DFT results

When gaseous BCpMe2 (name: (cyclopentadienyl)dimethylborane) is calculated with ωB97M-V//ωB97X-D3(BJ), the positive-ion energy change on relaxing from the neutral's geometry is -0.32 eV.
We ran LDA on r2SCAN+rVV10 geometries on (0001)-oriented wurtzite Al0.67Sc0.33N between shorted (111)-oriented platinum electrodes (8 cation planes thick, ordered alloy (minority cations in zigzag chains), epitaxially strained fcc Pt, ideally abrupt interfaces, single polar domain, Sc replacing 100% of the film's outermost cations at the top interface, P down, away from the top interface) (remark: the same calculation in HSE06 missed its lab check) and found that its electron injection barrier at the electrode from which the polarization points away is 1.91 eV, its Schottky barrier for electrons Φ_Bn (P toward the contact) is 1.72 eV, its Schottky barrier for holes Φ_Bp (P away from the contact) is 0.72 eV and its hole Schottky barrier height with polarization pointing toward the interface is 0.91 eV.
When the reaction C2H4* + O* → CH2CH* + OH* on Rh(100) is calculated with optB88-vdW//rev-vdW-DF2 (remark: not checked against measurements), the Δ_rE for separately adsorbed species is -0.13 eV.
When an N vacancy plus H close to the interface between Al2O3 and the (0001) face of GaN (depth 4.1 Å in the GaN, Ga-polar (0001) face against Al2O3, interface 1) is calculated with hybrid DFT (HSE06) (remark: one site in one model; the passivant doesn't stay bonded at the defect), the net spin magnetic moment in charge state +2 is 0.00 μ_B and the IAO partial charge on H (charge state +2) is -0.17 e.
When the elementary step CH3CH2I* → CH3CHI* + H* on O-covered Mo(110) with 10.7 preadsorbed O atoms per nm² (surface cell area 1.12 nm²) is calculated with RPBE//rev-vdW-DF2 (remark: the layer has a lower arrangement that the search missed; the layer rearranges into a higher form than its reference, and a lower one may exist; further bonds break past the saddle), the activation energy from the adsorbed reactant is 1.57 eV.
We ran r2SCAN+rVV10 with HSE06 band edges on the point defect Ga_{Mo} in 2H-MoTe2 (under the most favourable growth conditions for the dopant, Δμ_Ga = -0.88 eV and Δμ_Mo = -0.82 eV relative to the elemental phases) (remark: not checked against measurements) and found that its energy of formation for net charge 0 with the electron chemical potential at the VBM is 2.85 eV, its energy of formation for net charge -1 with the electron chemical potential at the VBM is 3.48 eV, its energy of formation for net charge -2 with the electron chemical potential at the VBM is 4.45 eV, its energy of formation for net charge -3 with the electron chemical potential at the VBM is 5.82 eV and its formation energy for E_F in the middle of the band gap is 2.85 eV.
When Ta on Hf's site next to interstitial H in HfZrO4 [Pc] (net spin 1 μB at charge -1 and 0 μB at charge -2, in a metastable form at charge -2) is calculated with DFT (r2SCAN) (remark: from an extrapolated curve; such values missed their lab check), the lattice relaxation energy in charge state -2, starting from the relaxed structure of charge state -1 is 0.90 eV and the electron–phonon coupling strength (Huang–Rhys factor) in charge state -2, from the geometry of charge state -1 is 33.
We ran RPBE//rev-vdW-DF2 on the elementary step HfNI2* → HfNI* + I* at the Hf/N-terminated (100) surface of HfN and found that its activation energy from the adsorbed reactant is 0.73 eV.
When a Ga atom (bonded to 4 O; 3.80 Å from the defect) at interstitial H (charge +1; as a hydroxyl; nearest metals In at 2.5 Å, In at 2.6 Å, Ga at 2.9 Å, In at 3.2 Å and In at 3.5 Å) in low-density non-crystalline InGaZnO4 (mass density 5.53 g/cm³) is calculated with DFT (r2SCAN) (remark: not checked against measurements; a learned potential made the glass; without the cell's charged background, about 0.2 eV higher per unit of positive charge; with the core hole its sign may differ), the Ga 1s BE shift (initial state only) vs. mean Ga BE of the defect-free film is 0.15 eV and the initial-state ΔBE(Ga 1s) vs. the same atom without the defect is 0.00 eV.
When O interstitial near the m-HfO2(001)/a-SiO2 interface (0.3 Å into the monoclinic HfO2 from interface 2, bonded to 2 O at charge +2, bonded to 2 Hf + 1 Si at charge -2) is calculated with DFT (r2SCAN) (remark: one site in one model; the defect moves or rebonds away from this site; its depth differs with its charge; the same calculation in HSE06 missed its lab check), the (+1/0) charge transition level above the VBM of monoclinic HfO2 is 1.10 eV.
We ran DFT (LDA) on polar Pca2₁ Hf0.5Zr0.5O2 with cation-site Al and anion-site H fractions of 6.25% and 3.12% respectively (stress-free, single Hf15Zr15Al2O62H2 special quasirandom structure, collective polarization reversal through the Pbcm intermediate with oxygen crossing the cation planes) (remark: not checked against measurements) and found that its polarisation switching barrier is 149.0 meV per formula unit, its total energy change on polarization reversal with the dopant configuration frozen is 32.0 meV per formula unit and its spontaneous polarisation along c, taken as half the switched charge is 72.2 μC/cm².
When an Al_{Ga}-O_{i} pair in β-Ga2O3 [C2/m] (defect charge 0, Ga site with CN = 6 and O site with CN = 3, C1 point symmetry) is calculated with RPBE at r2SCAN's lattice, the length of the defect's O-O bond from a single-k-point calculation in a supercell of 80 sites is 1.466 Å and the mean Al–O distance over 4 neighbors of the defect Al atom in a 80-site cell with one k-point is 1.878 Å.
When the wet-etch step in which HF in water breaks the Ge-Si bond of the SiGe cluster model GeH2F-SiH3 (adduct-free direct pathway, 1 M etchant, 3 added explicit waters) is calculated with ωB97M-V/C-PCM//B3LYP-D4 (remark: this method missed its lab check), the relative Gibbs energy of the pre-reactive complex (25 °C, separated reactants as zero) is 21.7 kJ mol⁻¹, the Gibbs energy of activation Δ‡G with respect to the separate reactants (Ge-F forms as Ge-Si breaks, transfer of 3 H, T = 25 °C) is 174.3 kJ mol⁻¹ and the Gibbs free energy change from the separated reactants to the product complex at 25 °C is -2.8 kJ mol⁻¹.
We ran optB88-vdW//rev-vdW-DF2 on the dissociation of CHOH* into COH* and H* on the Si-terminated HfSi(210) surface (lattice parameters b < c < a) (remark: the same calculation in rev-vdW-DF2 missed its lab check) and found that its activation energy from the adsorbed reactant is 1.18 eV.
We ran rev-vdW-DF2 on an ordered monolayer of the phosphonic acid C18H39O3P (R-PO(OH)2 → RPO3H* + ½ H2, R = octadecyl) on bare CoSi2(111), ending in a Si-Co-Si trilayer (molecules packed at 4.1 per nm², 2 to a cell) (remark: this kind of calculation missed its lab check; such changes were mostly too negative; a proton has passed between the heads, so the equation gives their average form; includes a rearrangement of the surface) and found that its change in work function after coating (Δφ) is -3.08 eV.
When Li and Zr co-doped wurtzite GaN (8.33% and 16.7% of cation sites, respectively) (fully relaxed, one Ga36Zr8Li4N48 SQS, lowest unconstrained polarization switching pathway found for 48 f.u.) is calculated with HSE06 on r2SCAN+rVV10 geometries (remark: not checked against measurements), the polarisation switching barrier is 73.3 meV per formula unit.
When an O atom (bonded to 3 Hf at 2.11 to 2.25 Å and 1 Ta at 2.23 Å; 3.8 Å from the defect's centre; 2.2 Å into the monoclinic HfO2(001) from the electrode's outer plane) at an O vacancy (2.1 Å into the monoclinic HfO2(001) from the electrode's outer plane) in a stack of monoclinic HfO2(001) between TaC(001) electrodes is calculated with PBEsol ΔSCF on r2SCAN geometries (remark: atoms' shifts narrowly missed their lab check; one small model of the interface; the stack has a lower, rebuilt form; atoms move off their sites; the oxide's binding energies are probably too high), the O 1s core-electron binding energy (CEBE) from the Fermi level, with one-line calibration to experiment is 531.35 eV.
When a N_{S}-W_{Mo} pair in 2H-MoS2 (2H polytype, at the measured lattice, charge 0, Cs symmetry, atom: the defect's N, with 1 W and 2 Mo as neighbours) is calculated with DFT (r2SCAN), the largest principal self-force constant with all other atoms frozen is 17.9 eV/Å², the self-force constant along the middle principal axis with the rest of the lattice frozen is 15.9 eV/Å² and the self-force constant along the softest principal axis with the rest of the lattice frozen is 14.8 eV/Å².
We ran r2SCAN molecular dynamics on a recoiling Ga atom in GaP [F-43m] (bonded to 4 P, 144-atom cell at 0 K, kicked about 3° off [110], 38° from pointing at a bonded neighbour, on a line that passes 0.2 Å from the Ga atom 3.9 Å ahead, one trajectory after a recoil of 14.3 eV) and found that its distance of the primary knock-on atom (PKA) from its initial position at 59.74 fs is 2.52 Å, its distance of the primary knock-on atom (PKA) from its initial position at 88.52 fs is 2.96 Å, its distance of the primary knock-on atom (PKA) from its initial position at 131.21 fs is 3.40 Å, its distance of the primary knock-on atom (PKA) from its initial position at 195.5 fs is 3.67 Å, its distance of the primary knock-on atom (PKA) from its initial position at 289.42 fs is 3.76 Å and its distance of the primary knock-on atom (PKA) from its initial position at 435.51 fs is 4.81 Å.
When a free-standing (100) nanofilm (thickness 3.07 nm) of cubic CoSi [P2_13] (thickness: 56 atomic layers, termination on both faces: Co/Si cut 1.32 Å above the next Co/Si layer, temperature: 300 K, current direction: more conductive in-plane <100>) is calculated with RPBE on rescaled r2SCAN geometries (remark: not checked against measurements; functionals differ widely on its moments; very sensitive to the Fermi level), the ballistic conductance per unit width at E − E_F = -0.2 eV is 11.4 G₀/nm, the ballistic conductance per unit width at E − E_F = -0.1 eV is 8.07 G₀/nm, the ballistic conductance per unit width at E − E_F = +0.1 eV is 5.61 G₀/nm and the ballistic conductance per unit width at E − E_F = +0.2 eV is 5.89 G₀/nm.
When the aqueous cleavage of the Si-O bond of Si(OSiH3)3-OH (a cluster model of SiO2) by water (helped by NH4⁺) (3 further explicit waters, etchant at 1 mol/L, an alternative to the lowest path found, associative path) is calculated with r2SCAN-D4/SMD//B3LYP-D4 (remark: this method missed its lab check), the Gibbs free energy barrier at 25 °C (largest rise from the reactants or any preceding minimum) is 81.8 kJ mol⁻¹.
We ran HSE06 ΔSCF on r2SCAN+rVV10 geometries on a surface Zn atom (bonded to 3 O, and to O of the adsorbate; 0.1 Å above the adsorbate-free surface's top heavy atom) beside intact adsorbed HCOOH on clean wurtzite ZnO(10-10) (coverage 0.75 × 10¹⁴ cm⁻²) (remark: its calibration, in a metal, may not carry over; at best metastable, as a reacted form is lower) and found that its Zn 2p3/2 binding energy (referenced to the vacuum level of the adsorbate-free surface, calibrated to one measured line) is 1026.24 eV.
When an extra Fe atom in organosilicate glass (SiCOH) with CH2 as a quarter of its bridges (mean over cells' lowest sites) is calculated with HSE06 on r2SCAN geometries (remark: not checked against measurements; the glass is a bond-switching model), the (+1/+2) charge transition level above the VBM is 2.17 eV, the (0/+1) charge transition level above the VBM is 3.09 eV and the (-1/0) charge transition level above the VBM is 5.02 eV.
We ran hybrid DFT (HSE06) on substitutional N on an O site with added H near the amorphous HfO2/amorphous In3GaZn2O8 interface (2.6 angstroms inside the In3GaZn2O8 (amorphous) from interface 1) (remark: one site in one model; the passivant doesn't stay bonded at the defect) and found that its net spin magnetic moment in charge state +3 is 1 μ_B and its highest Hirshfeld atomic spin density, on N, q = +3 is 0.62 μ_B.